Q: What does rev-vdW-DF2 give for a sheet of rhombohedral Sb2Se3 [R-3m] (1 layer) (remark: doubtful: it includes the strain energy of another functional's geometry)?
A: The formation energy is -0.21 eV/atom.

Task: estimate the LDA result for ordered ZnSi0.75Ge0.25N2 [P1] (remark: doubtful: it includes the strain energy of another functional's geometry).
Answer: formation energy -1.05 eV/atom

Q: What does HSE06@PBE give for ordered Mg0.25Cd0.5Zn0.25Se [I-4]?
A: The calculated widest gap near the Fermi level is 1.986 eV and the calculated gap between filled and empty levels is 1.986 eV.

Task: estimate the PBE+D3(BJ) result for ordered In0.75Ga0.25S [Pm] (remark: doubtful).
Answer: static dielectric constant 9.8

Task: estimate the LDA result for MoMnN2(11-20) surface [P6_3/mmc] (slab thickness = 4.2 Å).
Answer: surface energy 2.86 J/m2

Task: estimate the PBE result for WTaC(11-20) surface [P3m1] (slab thickness = 7.7 Å).
Answer: density of states within about 0.2 eV of the Fermi level 0.711 states/eV per atom

Q: What does PBEsol give for the (110) surface of Na3Cl2Br [I4/mmm] (8.6 Å film)?
A: The electron affinity is 1.86 eV.

Task: estimate the PET-OMat-S (machine-learned potential) result for Ni2Cu3 [Immm] (remark: without LO-TO splitting).
Answer: highest zone-center phonon 257 cm-1